Simulation summary

## bixbyite In₂O₃, yttrium dopant on an indium site, charge 0, on the In site with 6 O at 2.13 to 2.23 Å, atom: O with 3 In at 2.16 to 2.24 Å and 1 Y at 2.20 Å, 2.2 Å from the defect
HSE06 ΔSCF on r²SCAN geometries results
remark: such values missed their lab check
O 1s core-level shift relative to the perfect crystal: -0.09 eV

## amorphous In-Ga-Zn oxide (In:Ga:Zn = 4:1:1), O atom (of those within 4 Å) whose 1s level changes most at an O vacancy (charge +2)
LAK ΔSCF on r²SCAN geometries results
remark: not checked against measurements; a learned potential made the glass; without the cell's charged background, about 0.2 eV higher per unit of positive charge; some sites include a lasting rearrangement of the glass
O 1s BE shift vs. the defect-free film's O mean (average of 16 sites): 0.42 eV
XPS binding-energy shift of O 1s from the oxygen average in the defect-free film (lowest value among 16 sites): -0.27 eV
O 1s binding energy minus its mean over O atoms in the defect-free film, highest of 16 sites: 0.86 eV
mean core-level binding-energy shift ΔEB of O 1s (3 sites bonded to 2 In and 1 Ga, zero at the O average of the defect-free film): 0.52 eV
mean O 1s core-level binding-energy shift over the 3 sites bonded to 2 In, 1 Ga and 1 Zn (relative to the O mean in the defect-free film): 0.71 eV
O 1s XPS binding-energy shift from the element's average in the defect-free film (mean over the 3 sites 3-fold coordinated by In): 0.06 eV

## amorphous In-Zn oxide (In:Zn = 1:1), O atom (neighbours Zn at 1.94 Å (which has 4 O), In at 2.08 Å (6 O), In at 2.17 Å (6 O), In at 2.18 Å (5 O); 2.93 Å from the defect) at an O vacancy holding two H (charge 0; as two H on metals; the missing O was bonded to 4 In; nearest metals In at 2.1 Å, In at 2.1 Å, In at 2.3 Å, In at 2.5 Å and In at 3.5 Å)
HSE06 ΔSCF on r²SCAN geometries results
remark: not checked against measurements; a learned potential made the glass; includes a lasting rearrangement of the glass
O 1s binding energy relative to the average for oxygen in the defect-free film: 0.44 eV

## SiO₂ on fully relaxed (001) Si₀.₂₅Ge₀.₇₅, O atom (bonded to 2 Si at 1.61 Å with an angle of 131°; 5.0 Å into the amorphous SiO2 from the interface) in a stack
PBEsol ΔSCF on HSE06 geometries results
remark: atoms' shifts narrowly missed their lab check; one small model of the interface; the alloy is an ordered stand-in
O 1s XPS peak shift towards higher binding energy from the average position inside the amorphous SiO₂: -0.04 eV
initial-state ΔBE(O 1s) vs. mean line in the a-SiO₂ interior: -0.09 eV
final-state term of ΔEB(O 1s) relative to the mean line inside the a-SiO₂: 0.05 eV

## cubic Y2O3 (Ia-3), interstitial O next to interstitial O, charge 0, atom: O with 1 O at 1.47 Å and 3 Y at 2.22 to 2.42 Å, part of the defect
PBEsol ΔSCF on r²SCAN geometries results
remark: such values missed their lab check
O 1s core-level shift relative to the perfect crystal: 2.76 eV

## amorphous Al2O3 on amorphous InGaZn4O7, O atom (bonded to 1 Ga at 1.88 Å, 2 Zn at 1.99 to 2.13 Å and 1 Al at 2.04 Å; 2.9 Å from the defect's centre; 2.1 Å into the amorphous InGaZn4O7 from the interface) at N on O's site with added H (charge 0; 1.7 Å into the amorphous InGaZn4O7 from the interface) in a stack
PBEsol ΔSCF on HSE06 geometries results
remark: atoms' shifts narrowly missed their lab check; one small model of the interface; a lower structure may be missing
O 1s XPS peak shift toward higher binding energy from the average position inside the amorphous InGaZn₄O₇ before the defect is introduced: 0.77 eV
ΔE_init(O 1s) relative to the mean binding energy inside defect-free a-InGaZn₄O₇: 0.46 eV
final-state relaxation component of the oxygen 1s photoemission shift from the average line inside the amorphous InGaZn₄O₇ before the defect is introduced: 0.31 eV

## amorphous oxide with a metal composition of In:Ga:Zn = 2:2:1, O atom (neighbours Ga at 1.84 Å (which has 4 O), Ga at 1.86 Å (4 O), In at 2.27 Å (5 O)), pristine, quenched model 6
r²SCAN ΔSCF results
remark: not checked against measurements; a learned potential made the glass
O 1s binding energy relative to the average for oxygen in the defect-free film: 0.22 eV

## amorphous oxide with a metal composition of In:Ga:Zn = 1:2:1, O atom (neighbours Ga at 1.89 Å (which has 4 O), Ga at 1.93 Å (5 O), Zn at 2.15 Å (4 O), Zn at 2.22 Å (4 O); 2.39 Å from the defect) at interstitial H (charge -1; as H on metal; nearest metals Ga at 1.6 Å, Zn at 2.1 Å, Ga at 2.7 Å, Ga at 3.1 Å and Ga at 3.2 Å)
HSE06 ΔSCF on r²SCAN geometries results
remark: not checked against measurements; a learned potential made the glass; usually not the lowest form at this charge; includes a lasting rearrangement of the glass; without the cell's charged background, about 0.2 eV higher per unit of positive charge
O 1s binding energy relative to the average for oxygen in the defect-free film: 0.32 eV

## baddeleyite (ZrO₂), lead dopant on a zirconium site, charge 0, atom: O with 1 Pb at 2.17 Å and 3 Zr at 2.18 to 2.27 Å, 2.2 Å from the defect
PBEsol ΔSCF on r²SCAN geometries results
remark: such values missed their lab check
O 1s XPS chemical shift vs. the equivalent site in the defect-free crystal: 0.03 eV
O 1s core-level binding energy shift relative to the average over O sites in the perfect crystal: 0.25 eV

## amorphous InGaZnO4 (cooled at 3 K/ps), O atom (neighbours Zn at 1.98 Å (which has 4 O), In at 2.03 Å (4 O), In at 2.13 Å (6 O); 2.42 Å from the defect) at an O vacancy (charge +2; the missing O was bonded to 1 In, 1 Ga and 2 Zn; nearest metals Zn at 2.1 Å, Zn at 2.3 Å, In at 2.5 Å, Zn at 3.0 Å and Ga at 3.1 Å)
HSE06 ΔSCF on r²SCAN geometries results
remark: not checked against measurements; a learned potential made the glass; includes a lasting rearrangement of the glass; without the cell's charged background, about 0.2 eV higher per unit of positive charge
O 1s binding energy relative to the average for oxygen in the defect-free film: 0.44 eV

## amorphous In-Zn oxide (In:Zn = 2:1), O atom (neighbours In at 2.13 Å (which has 6 O), In at 2.17 Å (5 O), In at 2.18 Å (5 O), In at 2.24 Å (5 O)), defect-free, quenched sample 2
LAK ΔSCF on r²SCAN geometries results
remark: not checked against measurements; a learned potential made the glass
O 1s binding energy relative to the average for oxygen in the defect-free film: -0.09 eV

## amorphous oxide with a metal composition of In:Ga:Zn = 3:1:2, O atom (neighbours Zn at 2.00 Å (which has 4 O), In at 2.15 Å (5 O), In at 2.19 Å (5 O), In at 2.20 Å (6 O)), pristine, quenched model 2
LAK ΔSCF on r²SCAN geometries results
remark: not checked against measurements; a learned potential made the glass
O 1s binding energy relative to the average for oxygen in the defect-free film: 0.39 eV